Computed values

formula, case, theory, remark, result
the reaction IrF6* → IrF5* + F* on Ir(111) precovered with 5.8 CH3 per nm², 1.03 nm² cell, rev-vdW-DF2, the saddle has no imaginary mode on a rigid slab, Ir-F distance in the transition state (breaking bond) 2.85 Å; net Bader charge on the adsorbate in the transition state -1.63 e; zero-point correction to the forward barrier -0.01 eV
one Bi atom on a free-standing octahedral (1T) HfSe2 monolayer missing one Se atom from the upper face and a nearest Se atom from the lower face, -, rev-vdW-DF2 on r²SCAN+rVV10 geometries, the same calculation in r2SCAN+rVV10 missed its lab check; may not be converged; the empty opening is metastable, "binding energy (at its deepest site, against the free atom, positive if bound) 3.73 eV; energy relative to the free atom (at the transition state for passing through) -2.33 eV; energy relative to an adatom on the pristine sheet (at its deepest site) -3.18 eV; energy relative to an adatom on the pristine sheet (at the transition state for passing through) -1.78 eV"
pre-reaction complex for the gas-phase abstraction reaction Zn(C2H5)2 + OH → Zn(CH3CH)(C2H5) + H2O, total electron spin 1/2, PBE0-D3(BJ)//ωB97X-D3(BJ), not checked against measurements, enthalpy at 298 K relative to the separated reactants -169.2 kJ/mol
amorphous InGaZnO4, "H atom (neighbours Ga at 1.75 Å (which has 4 O), In at 2.00 Å (4 O); nearest O at 2.41 and 2.52 Å) at interstitial H (charge -1; as H on metal; nearest metals Ga at 1.8 Å, In at 2.0 Å, Zn at 2.3 Å, Ga at 2.9 Å and In at 3.2 Å)", HSE06 on r²SCAN geometries, "such values missed their lab check, which had only other elements; a learned potential made the glass; usually not the lowest form at this charge; includes a lasting rearrangement of the glass", quadrupole coupling C_Q of ²H 0.054 MHz; field-gradient asymmetry η 0.14